r2SCAN+rVV10 predicts that CuS2O5 (C2/c) has a largest spin moment within a sphere of 0.60 μB and a best other order less best altermagnet of -0.5 meV per magnetic atom.

r2SCAN+rVV10 predicts that YAlTe3 (Ama2) has a hole density of states mass of 0.69 m_e, an effective density of valence states at 300 K of 1.5e+19 per cm³ and a distance to the next valence band of 0.25 eV.